Calculated properties

According to r²SCAN+rVV10, the etch step (*O)Si(OH)3 + H2O(g) + H2O(g) → *OH + H2O(g) + Si(OH)4(g) (H2O breaking the last Si-O back bond, with a second H2O as the proton's relay; once the site has reacted with 1 H2O) on SiO₂(0001) (α-quartz, 9.7 geminal SiOH/nm²) (lateral cell size: 1.44 nm²) has a Si-O distance at the transition state (a bond that the reaction forms) of 1.70 Å, a O-H distance at the transition state (a bond that the reaction forms, shorter of two) of 1.04 Å, a O-H distance at the transition state (a bond that the reaction forms, longer of two) of 1.30 Å, a O-H distance at the transition state (a bond that the reaction breaks, shorter of two) of 1.15 Å, a O-H distance at the transition state (a bond that the reaction breaks, longer of two) of 1.44 Å and a silicon–oxygen separation in the transition state for the bond that breaks of 1.96 angstrom.